Ba₃LaSb₃ (Cc, #9) was studied in r²SCAN+rVV10, where its net magnetic moment μ equals 0.00 μB per atom.
Within r²SCAN, Mn2RuRh (Fm-3m) is found to have a largest atom-resolved magnetic moment of 3.63 μB and an absolute spin polarisation at the Fermi level of 0.0 %.
Within PBE, K₂SeO₃ (P-3m1, #164) is found to have a volumetric mass density of 2.80 g cm⁻³, a signed distance to the hull of all other phases (positive above) of 9 meV atom⁻¹ and an energy of cohesion of 3.76 eV atom⁻¹. Measurements on K2SeO3 (phase not stated) find a density of 2.851 g/cm³.
Y5Mg9Ga4 (Amm2) was studied in r²SCAN, where its E_f equals -0.34 eV atom⁻¹.
Tl₂Cu₃FeSe₄ (P4₂/mcm, #132) was studied in r²SCAN+rVV10, where its E_f equals -0.37 eV atom⁻¹.
tungsten(IV) oxydichloride (I4₁/amd, #141) was studied in r²SCAN, where its largest atom-resolved magnetic moment equals 0.66 μB, its saturation magnetization equals 0.00 T and its lowest energy among non-FM spin configurations, referenced to FM equals -55 meV per magnetic atom.
CsSiCl₃ (R3m, #160) was studied in r²SCAN, where its V/N equals 33.0 Å^3/atom.
Within r²SCAN, Sn (R-3) is found to have a net magnetic moment μ of 0.00 μB per atom.
Within HSE06, SrHgF₄ (Pmc2₁, #26) is found to have a calculated electronic band gap of 4.32 eV.
Sr₂LaCl₇ (P2₁/m, #11) was studied in HSE06, where its calculated electronic band gap equals 6.11 eV.
NbNiAl (Cmcm, #63) was studied in r²SCAN, where its volumetric mass density equals 7.04 g cm⁻³, its signed distance to the hull of all other phases (positive above) equals -26 meV atom⁻¹, its energy of cohesion equals 5.39 eV atom⁻¹ and its density of states at the Fermi level equals 0.66 per eV per atom.
Within r²SCAN+rVV10, NaU2Br6 (P-3) is found to have a V/N of 28.0 Å^3/atom.
Within r²SCAN, MnWO4 (I41md) is found to have an E_f of -2.21 eV atom⁻¹. Measurements on MnWO4 (huebnerite, P2/c) find a formation enthalpy of -312 kcal/mol (298 K).
Within r²SCAN with independent particles and HSE06's gap, at long wavelengths, BaLa2ThO6 (P-3m1) (gap: HSE06, wavelength: 589, thickness: 500) is found to have an index of refraction n(λ → ∞) at the independent-particle level of 2.02 and an IPA birefringence Δn(0) in the static limit of 0.008.
Within r²SCAN+U+rVV10, NaMnTiI₆ (P312, #149) is found to have a V/N of 35.4 Å^3/atom.
Within r²SCAN, KGd5S6 (C2/m) is found to have an E_f of -2.18 eV atom⁻¹.
Within r²SCAN+rVV10, ArThSn₂O₄ (P4/mmm, #123) is found to have a net magnetic moment μ of 0.00 μB per atom.
Ag₅Fe₃In₂S₁₀ (Pmm2, #25) was studied in r²SCAN, where its net magnetic moment μ equals 0.00 μB per atom.
Within r²SCAN+rVV10, CsInO₂ (R-3m, #166) is found to have a volumetric mass density of 6.94 g cm⁻³, a signed distance to the hull of all other phases (positive above) of 23 meV atom⁻¹ and an energy of cohesion of 4.00 eV atom⁻¹.
Within r²SCAN, K₂IrO₃ (Immm, #71) (remark: the magnetic order is undecided) is found to have a net magnetic moment μ of 0.00 μB per atom.
LiMnIrH₆ (F-43m, #216) was studied in r²SCAN, where its net magnetic moment μ equals 0.00 μB per atom.
digadolinium carbide (R-3m, #166) was studied in r²SCAN+rVV10, where its volumetric mass density equals 7.82 g cm⁻³, its signed distance to the hull of all other phases (positive above) equals -106 meV atom⁻¹, its energy of cohesion equals 5.78 eV atom⁻¹ and its density of states at the Fermi level equals 0.37 per eV per atom.
FeOHCl₂ (P1, #1) was studied in r²SCAN+rVV10, where its E_f equals -1.20 eV atom⁻¹.
Os2TiGa (Fm-3m) was studied in r²SCAN, where its V/N equals 14.2 Å^3/atom.